At the HSE06 level, La3AsS3 (P21/m) (+1.6% uniaxial strain along [001]) shows a distance from La to its farthest first-shell neighbor of 3.195 Å and an average lateral strain of -0.425 %.